Calculated properties

a-Al$_{2}$O$_{3}$ slab with 7.2 surface OH per nm², bis(ethylbenzene)molybdenum adsorbed on a full inhibitor layer of acetylacetone (enol) (bound by Hacac + OH* → C5H7O2* + H2O; 3.6 per nm²), less one molecule per cell,, 1.11 nm² cell, gas at 10 Pa / transition-state theory on rev-vdW-DF2//r²SCAN+rVV10 (remark: not checked against measurements; crowded by its periodic images; one patch of a glass that a learned potential made; the slab has a lower form; with estimated vibrations) / common logarithm of the fraction of sites occupied by the intact molecule at equilibrium at 250 °C, disregarding reactions: -9.2